Calculated properties

Task: estimate the r2SCAN ΔSCF on r2SCAN+rVV10 geometries result for a Cl atom (bonded to Mo) of intact adsorbed MoCl5 on Si-terminated bare CoSi2(111) surface (outermost trilayer Si-Co-Si) (0.91 nm⁻² coverage) (remark: not checked against measurements; at best metastable, as a reacted form is lower; a charge-transfer final state, so the main line may lie higher).
Answer: BE(Cl 2p3/2) + Φ(adsorbate-free surface) − BE(Cl 2p3/2, Cl bonded to H in HCl gas) -4.86 eV and Cl 2p3/2 BE shift due to final-state effects, referenced to Cl bound to H in HCl vapor (WF of the adsorbate-free surface added to the BE) -3.90 eV

Q: What does PBEsol (partly with r2SCAN force constants) + T-matrix and Boltzmann transport give for manganese replacing aluminum (Mn_Al) in AlSb (defect charge -1, spin moment 5 μ_B, concentration 1·10²⁰ cm⁻³, neglecting scattering by free electrons and holes) (remark: the same calculation in r2SCAN missed its lab check on dopants that give free carriers; the defect's scattering is probably a little low; leaves out scattering by the defect's spin or reorientation)?
A: The mean inverse phonon lifetime at 0.5 THz from defect-induced force-constant changes alone is 0.067 ns⁻¹, the mean inverse phonon lifetime at 1 THz from defect-induced force-constant changes alone is 1.9 ns⁻¹, the mean inverse phonon lifetime at 1.5 THz from defect-induced force-constant changes alone is 44 ns⁻¹, the mean inverse phonon lifetime at 2 THz from defect-induced force-constant changes alone is 42 ns⁻¹ and the mean inverse phonon lifetime at 3 THz from defect-induced force-constant changes alone is 11 ns⁻¹.

Task: estimate the transition-state theory on r2SCAN+rVV10 result for a single Co adatom on two layers of pseudomorphic Rh on Cu(111) (remark: not checked against measurements; probably depends on the cell's size; the slab's magnetism may be an artefact; the added element's arrangement is assumed; the prefactor is assumed, and may be tenfold off).
Answer: per-path rate constant for hopping in the lowest-barrier direction at 25 °C 2.4e+09 s⁻¹, per-path rate constant for hopping in the lowest-barrier direction at 100 °C 9.9e+09 s⁻¹, per-path rate constant for hopping in the lowest-barrier direction at 250 °C 5e+10 s⁻¹ and per-path rate constant for hopping in the lowest-barrier direction at 400 °C 1.2e+11 s⁻¹

Q: What does r2SCAN on r2SCAN+rVV10 geometries give for a surface O atom (bonded to 3 Hf, and to Hf of the adsorbate; 2.7 Å below the adsorbate-free surface's top heavy atom) beside the adsorbed product of the step O-Hf(NEtMe)3* + H2O → O-Hf(NEtMe)2(OH)* + HNEtMe (earlier: Hf(NEtMe)4 binds at O-H and loses NEtMe as HNEtMe) on amorphous HfO2 with 6.7 OH per nm² (coverage 0.84 per nm²) (remark: one small patch, and a learned potential made the glass; the product may have lower forms)?
A: The ground-state Bader charge of O is -1.35 e and the net Bader charge of the core-ionized oxygen atom, core-hole charge included is -0.82 e.

Task: estimate the RPBE ΔSCF on r2SCAN+rVV10 geometries result for a C atom (in CH2; bonded to 2 H, and to 3 W of the surface) of the adsorbed product of the step Me* → CH2* + H* (earlier: Me is adsorbed alone) on W(110) (clean surface) (0.88 nm⁻² coverage) (remark: its lab check passed, but had no case like this; the product may have lower forms).
Answer: C 1s binding energy (referenced to the Fermi level, calibrated to one measured line) 283.64 eV

Task: estimate the r2SCAN with a full core hole result for an O atom (neighbours Zn at 1.95 Å (which has 4 O), Zn at 1.96 Å (4 O), In at 2.10 Å (5 O), Zn at 2.14 Å (4 O)) in amorphous InZnO_x (In/Zn = 1/3) (quenched, defect-free, sample ID 6, 1 eV broadening applied, energy calibrant: measured ZnO peak) (remark: such values missed their lab check; a learned potential made the glass).
Answer: photon energy at which the O K-edge absorption cross section first reaches 0.25 Mb 531.72 eV, centroid energy of the O K-edge absorption spectrum between 528 and 548 eV 538.47 eV, E_peak (O K-edge XAS, peak 1 of 3) 535.1 eV, energy of the 2nd of 3 maxima in the oxygen K-edge X-ray absorption spectrum 536.7 eV and energy position of peak 3 of 3 in the O K-edge absorption spectrum 539.6 eV

Task: estimate the r2SCAN with semicore states result for a Ga atom (bonded to 4 O at 1.84 to 1.87 Å) in amorphous mixed oxide of indium, gallium and zinc in the atomic proportions 2:3:1 (undefected host, quenched structure no. 4) (remark: such values missed their lab check; a learned potential made the glass).
Answer: ⁷¹Ga NMR quadrupolar coupling parameter C_Q 8.7 MHz

Task: estimate the r2SCAN+rVV10 result for the reaction H2O(g) → O(surface) + H2(g) on O/Ag(100) with 6.0 O atoms nm⁻² adsorbed on the originally clean surface (A = 1.33 nm² per surface cell) (remark: this method missed its lab check).
Answer: mean energy change of the reaction on going from zero to this coverage 1.64 eV

Q: What does LAK on r2SCAN geometries give for Se-doped InSb (F-43m, 9.0×10²⁰ cm⁻³, 6.25% of Sb sites substituted) (neutral dopants in a periodic supercell, lattice constants fixed at the undoped r2SCAN+rVV10 values, without SOC) (remark: the same calculation in HSE06 missed its lab check; the sampled k-points may miss some valleys)?
A: The increase in the absorption threshold energy on adding the same number of electrons to the undoped host in jellium is 1.058 eV, the m*_opt (undoped host + jellium, same electron concentration) is 0.209 m₀ and the Drude plasma frequency of the pristine host with the same electron concentration and a uniform compensating background is 2.44 eV.

Q: What does HSE06 on r2SCAN+rVV10 geometries give for monoclinic P21/c Hf0.5Zr0.5O2 with 3.12% anion-site N doping and 1.56% of O sites vacant for charge compensation (epitaxially strained to the (111) plane of the polar phase at 0% biaxial strain, in its own lowest-energy orientation, single Hf16Zr16O61N2 SQS) (remark: not checked against measurements; the monoclinic phase is strongly distorted)?
A: The computed E_gap (counting any defect levels) is 4.79 eV.

Task: estimate the r2SCAN-D4//ωB97X-D3(BJ) result for the homogeneous gas-phase protolytic reaction between Pt(CH3)2(CO)2 and HBr producing Pt(CH3)Br(CO)2 and CH4 (remark: the same calculation in ωB97M-V missed its lab check on activation energies).
Answer: activation enthalpy at 298 K relative to the separated reactants on the singlet surface 50.2 kJ/mol

Q: What does RPBE on rescaled rev-vdW-DF2 geometries give for substitutional Ni replacing one N atom at a depth of 4.8 Å beneath the N-terminated ε-TaN(10-11) surface (remark: the same calculation in rev-vdW-DF2 missed its lab check on pure metals)?
A: The substitution energy (Ni taken from ferromagnetic solid Ni, N returned to gaseous NH3 minus 3/2 H2) is 4.93 eV.

Task: estimate the LAK on r2SCAN geometries result for an H atom (neighbours Zn at 1.67 Å (which has 3 O), Zn at 1.74 Å (4 O), Zn at 2.22 Å (4 O); nearest O at 2.41 and 2.65 Å) at interstitial H (charge -1; as H on metal; nearest metals Zn at 1.7 Å, Zn at 1.7 Å, Zn at 2.2 Å, Zn at 2.8 Å and Zn at 3.4 Å) in amorphous GaZnO_x (Ga/Zn = 1/5) (remark: such values missed their lab check, which had only other elements; a learned potential made the glass; usually not the lowest form at this charge).
Answer: ²H C_Q 0.053 MHz and quadrupolar asymmetry 0.26

Q: What does HSE give for an O atom (bonded to 3 In at 2.07 to 2.15 Å; 2.4 Å from the defect's centre; 2.6 Å into the amorphous InGaZn4O7 from the interface) at an O vacancy (charge 0; 1.4 Å into the amorphous InGaZn4O7 from the interface) in a stack of amorphous Al2O3 on an amorphous InGaZn4O7 substrate (remark: one small model of the interface)?
A: The ground-state intrinsic atomic orbital (IAO) charge on the oxygen atom is -0.88 e.

Task: estimate the PBEsol on HSE06 geometries result for niobium replacing silicon (Nb_Si) in beta-Si3N4 (charge 0, spin 1/2, about Cs symmetry, nucleus: Si with 4 N at 1.69 to 1.77 Å, 2.97 Å from the atom with the most spin).
Answer: site spin magnetisation (Voronoi-cell integration) 0.012 electrons

Q: What does RPBE on r2SCAN geometries give for gold diffusion by exchange with a vacancy in HfC (Fm-3m, no. 225) (at a C lattice site with a paired C vacancy, rich limits bounded by the pure elements or by spontaneously forming vacancies, no competing compounds included) (remark: the same calculation in r2SCAN missed its lab check; diffusion in real samples may be far faster)?
A: The diffusion activation energy at the equilibrium vacancy concentration under Hf-rich conditions is 3.51 eV and the diffusion activation energy at the equilibrium vacancy concentration under C-rich conditions is 4.64 eV.